[r2SCAN+SOC] CaAu6Ge2 (space group P4/mmm), Pd substituting for Au (12-fold site), 1 in 24: N(E) within ~0.4 eV of EF = 0.304 states/eV per atom
[HSE] triclinic calcium carbonate (space group P-1): calculated Eg (direct) = 7.106 eV
[PBEsol+DMFT] CuAl2-type Ta2Ni: highest long-lived on-site d-electron moment in the paramagnetic (PM) phase = 0.028 Bohr magnetons, max. instantaneous d moment = 1.083 Bohr magnetons
[PET-OMAD-S (machine-learned potential)] tetragonal Ag2AlGaTe4 (space group I-4), Zn_Al defect, site fraction 1/4: ΔE_sub = 0.32 eV
[DFT-LDA] Zr3Se2 (space group I4/mmm), C substituting for Se, 10% C: N(E) within ~0.4 eV of EF = 0.638 states/eV per atom
[GGA-PBEsol] monoclinic In5Al2NP6 (space group Cm): calculated largest Eg near the Fermi energy = 0.291 eV, calculated gap between the highest occupied and lowest unoccupied levels = 0.291 eV
[r2SCAN-L] orthorhombic FeCo4Pd3Pt2 (space group Pmmm): N(E) within ~0.4 eV of EF = 0.948 states/eV per atom, spin polarization near EF = -65.52 %, maximum local spin moment = 3.033 Bohr magnetons
[HSE] tetragonal zinc carbodiimide(110) surface (space group I-42d), 12.4-Å-thick slab: average nearest-neighbour interatomic distance = 1.399 Å, film thickness (nucleus to nucleus) = 11.04 Å, minimum interatomic distance = 1.184 Å
[MACE-MPA-0 (machine-learned potential)] tetragonal VNiGa2 (space group P4/mmm): ΔEf = -0.25 eV/atom
[GGA-PBEsol] B2 TaRu: calculated bandgap = 0.00 eV
[HSE] FePd2O6, Va_Fe⁰ defect in a sheet, 36-atom supercell, referenced to the pure elements (remark: doubtful: it includes the strain energy of another functional's geometry): ΔEf = 9.44 eV
[DFT-LDA] trigonal U2PN2(11-20) surface (space group P-3m1), 3.7-Å-thick slab: N(E) within ~0.2 eV of EF = 2.439 states/eV per atom, spin polarization near EF = 87.91 %, maximum local spin moment = 1.044 Bohr magnetons
[r2SCAN+D3(BJ)-ATM] rhombohedral MgBiO3 (space group R3), Li_Mg defect (site 1 of 2), site fraction 1/8: ΔE_sub = 2.91 eV
[PET-MAD-S 1.6+D3(BJ) (machine-learned potential)] monoclinic ordered Hf0.5Ti0.5S2 (space group C2/m), nanosheet, 2 ML: energy of cleavage = 0.43 J m⁻²
[HSE] Au (space group C2/m), Pd substituting for Au (site 2 of 2), 1 in 27 (remark: doubtful: it includes the strain energy of another functional's geometry): ΔE_sub = -0.47 eV
[r²SCAN] cubic Ba2ScZrO6 (space group Fm-3m), C_O defect, site fraction 1/18: lattice parameter a = 8.465 Å, average distance from the dopant site to its 2 nearest neighbors = 1.302 Å, ΔV/V (per-atom volumes) = 2.402 %
[r2SCAN+D3(BJ)] Sr2Al3Sn (space group R-3m), Ca substituting for Sr, 1 in 8: N(E) within ~0.4 eV of EF = 0.386 states/eV per atom
[HSE06+D3(BJ)] monoclinic PdSnSe3 (space group P21/m), nanosheet, 1 monolayer (remark: doubtful: it includes the strain energy of another functional's geometry): ΔEf = -0.26 eV/atom
[SevenNet-0 (machine-learned potential)] orthorhombic strontium zincate (space group Cmcm): ω_max(Γ) of the simulation cell = 600.0 cm-1
[HSE] tetragonal HfAuAg(100) surface (space group P4/nmm), 8.6-Å-thick slab: N(E) within ~0.2 eV of EF = 0.496 states/eV per atom
[HSE] MoCo2, film with its surfaces parallel to the (001) planes, ~8 Å thick ({0001} of the parent hexagonal lattice) (remark: doubtful): work function Φ = 4.68 eV
[r²SCAN] orthorhombic Ta4Nb2MoWCo4 (space group Amm2): ρ = 13.18 g/cc, average nearest-neighbour interatomic distance = 2.539 Å, lattice parameter a = 4.916 Å, unit-cell edge length b = 8.639 Å, c-axis length = 8.456 Å, average distance from Mo to its 15 nearest neighbors = 2.951 Å
[r²SCAN] La4YGa5 (space group P4/mmm), (101) surface, 10.8 Å film: work function Φ = 3.20 eV
[GGA-PBEsol] tetragonal Na2BeGeSe4 (space group I-4): ΔEf = -0.74 eV/atom
[HSE] Zr3Ta2Ti3Si8 (space group Pm), neutral Ti vacancy (site 2 of 3), 32-atom cell: N(E) within ~0.4 eV of EF = 0.327 states/eV per atom
[GGA-PBEsol] monoclinic Ca3Ga2Ge4 (space group C2/m), As_Ge defect (next to 1 Ga and 2 Ge), site fraction 1/12: N(E) within ~0.4 eV of EF = 0.276 states/eV per atom
[HSE] trigonal BaRuV2O8 (space group P-3m1): magnetic moment = 0.17 Bohr magnetons per atom
[r²SCAN] monoclinic Sn5Ge2Si5 (space group Pm), Bi_Sn defect (next to 1 Ge and 3 Sn), site fraction 1/10: N(E) within ~0.4 eV of EF = 0.181 states/eV per atom
[r²SCAN] Sc2Mn2FeCo3C2 (space group Fmmm): N(E) within ~0.4 eV of EF = 0.638 states/eV per atom, spin polarization near EF = -18.21 %, maximum local spin moment = 2.095 Bohr magnetons
[r2SCAN+rVV10] orthorhombic strontium hafnium oxide (space group Pnma), Y_Sr defect, site fraction 1/8: ΔE_sub = 1.47 eV
[DFT-LDA] orthorhombic GaAl6N7 (space group Imm2), Si_Al defect (site 3 of 3), doped with 8.33% silicon (remark: doubtful): total spin magnetic moment of the cell = 0.000 Bohr magnetons, maximum local spin moment = 0.000 Bohr magnetons
[HSE] hexagonal KPuCO5 (space group P63/mmc), Va_O⁰ defect (1-fold site), supercell of 48 atoms: calculated gap between the highest occupied and lowest unoccupied levels = 1.691 eV, total spin magnetic moment of the cell = 20 Bohr magnetons, maximum local spin moment = 4.891 Bohr magnetons